DFT results

Q: What does HSE06 hybrid DFT give for alpha-ThSi2-type LaGe2 (+0.5% uniaxial strain along [001])?
A: The density of states within about 0.2 eV of the Fermi level is 0.282 states/eV per atom.

Q: What does mBEEF give for intermetallic LaIr (Cmcm, orthorhombic)?
A: The density of states within about 0.2 eV of the Fermi level is 0.292 states/eV per atom and the mean Fermi velocity is 2.664 10⁵ m/s.

Q: What does r2SCAN meta-GGA give for CaMg2Ag2 (I4/mmm) (-1% biaxial strain in the (100) plane)?
A: The density of states within about 0.2 eV of the Fermi level is 0.464 states/eV per atom.

Task: estimate the DFT (PBEsol) result for Sb4AlNAs4 (I-4) (-1% uniaxial strain along [110]).
Answer: density of states within about 0.2 eV of the Fermi level 0.205 states/eV per atom, energy relative to the unstrained cell 0.257 meV/atom and uniaxial stress, positive in tension -0.327 GPa

Task: estimate the optB88-vdW result for Pt3SSe5 (P3m1).
Answer: density of states within about 0.2 eV of the Fermi level 0.256 states/eV per atom

Q: What does DFT-LDA give for strontium iridium aluminum silicide (Sr2Ir2AlSi) (P4mm, tetragonal) (-1.5% biaxial strain in the (001) plane)?
A: The density of states within about 0.2 eV of the Fermi level is 0.517 states/eV per atom, the energy relative to the unstrained cell is 6.470 meV/atom and the mean in-plane stress, positive in tension is -2.968 GPa.

Q: What does SG4 give for palladium indium tin selenide (Pd3InSnSe2) (R-3m, rhombohedral)?
A: The density of states within about 0.2 eV of the Fermi level is 0.601 states/eV per atom.

Task: estimate the DFT-LDA result for Ga5N3As2 (R3m, rhombohedral) (on the lattice of Ga5N3P2).
Answer: density of states within about 0.2 eV of the Fermi level 0.084 states/eV per atom

Task: estimate the r2SCAN meta-GGA result for intermetallic HgNi (Pm-3m, cubic) (-2.25% biaxial strain in the (001) plane).
Answer: density of states within about 0.2 eV of the Fermi level 0.587 states/eV per atom, mean Fermi velocity 5.545 10⁵ m/s, energy relative to the unstrained cell 1.377 meV/atom and mean in-plane stress, positive in tension -0.268 GPa

Q: What does DFT (PBEsol) give for intermetallic VPd (Pmma, orthorhombic) (+0.75% uniaxial strain along [100])?
A: The density of states within about 0.2 eV of the Fermi level is 1.234 states/eV per atom, the mean Fermi velocity is 2.736 10⁵ m/s, the energy relative to the unstrained cell is 0.731 meV/atom and the uniaxial stress, positive in tension is 2.106 GPa.

Task: estimate the r2SCAN+rVV10 result for W3S2Se4 (P3m1, trigonal) (remark: doubtful).
Answer: density of states within about 0.2 eV of the Fermi level 0.350 states/eV per atom

Task: estimate the mBEEF result for AuSbAs (P3m1).
Answer: density of states within about 0.2 eV of the Fermi level 0.474 states/eV per atom